When the gas-phase reaction AuMe3(SMe2) → AuMe3 + Me2S is calculated with a collision-limit estimate on ωB97M(2)//PBE0-D3(BJ) (remark: not checked against measurements), the upper bound on log10(k∞/s⁻¹) at 200 °C is 5.0, the upper bound on log10(k∞/s⁻¹) at 300 °C is 7.4 and the upper bound on log10(k∞/s⁻¹) at 400 °C is 9.0.
When the gas-phase reaction Si(NEt2)(OMe)3 → Si(OMe)3 + NEt2 is calculated with a collision-limit estimate on r2SCAN-D4//PBE0-D3(BJ) (remark: not checked against measurements), the upper bound on log10(k∞/s⁻¹) at 200 °C is -22.0, the upper bound on log10(k∞/s⁻¹) at 300 °C is -14.7 and the upper bound on log10(k∞/s⁻¹) at 400 °C is -9.5.
When the gas-phase reaction TiBr2 → TiBr + Br is calculated with a collision-limit estimate on r2SCAN-D4//PBE0-D3(BJ) (remark: not checked against measurements), the upper bound on log10(k∞/s⁻¹) at 200 °C is -30.0, the upper bound on log10(k∞/s⁻¹) at 300 °C is -22.0 and the upper bound on log10(k∞/s⁻¹) at 400 °C is -16.3.
When the gas-phase reaction SbI → Sb + I is calculated with a collision-limit estimate on ωB97M-V//PBE0-D3(BJ) (remark: not checked against measurements), the upper bound on log10(k∞/s⁻¹) at 200 °C is -6.8, the upper bound on log10(k∞/s⁻¹) at 300 °C is -3.1 and the upper bound on log10(k∞/s⁻¹) at 400 °C is -0.5.
When the gas-phase reaction YCl2(NEtMe) → YCl2 + NEtMe is calculated with a collision-limit estimate on CCSD(T)//PBE0-D3(BJ) (remark: not checked against measurements), the upper bound on log10(k∞/s⁻¹) at 200 °C is -21.9, the upper bound on log10(k∞/s⁻¹) at 300 °C is -14.7 and the upper bound on log10(k∞/s⁻¹) at 400 °C is -9.6.
When the gas-phase reaction CuCp(NCMe) → CuCp + MeCN (NCMe: acetonitrile) is calculated with a collision-limit estimate on ωB97M-V//PBE0-D3(BJ) (remark: not checked against measurements; unsure, as CCSD(T) disagrees), the upper bound on log10(k∞/s⁻¹) at 200 °C is 2.9, the upper bound on log10(k∞/s⁻¹) at 300 °C is 5.5 and the upper bound on log10(k∞/s⁻¹) at 400 °C is 7.3.
When the gas-phase reaction GeEt2 → GeEt + Et is calculated with a collision-limit estimate on ωB97M(2)//PBE0-D3(BJ) (remark: not checked against measurements), the upper bound on log10(k∞/s⁻¹) at 200 °C is -9.0, the upper bound on log10(k∞/s⁻¹) at 300 °C is -4.0 and the upper bound on log10(k∞/s⁻¹) at 400 °C is -0.5.
When the gas-phase reaction Pt(CO)3(PH3) → Pt(CO)2(PH3) + CO is calculated with a collision-limit estimate on ωB97M(2)//PBE0-D3(BJ) (remark: not checked against measurements), the upper bound on log10(k∞/s⁻¹) at 200 °C is 11.5 and the upper bound on log10(k∞/s⁻¹) at 300 °C is 12.8.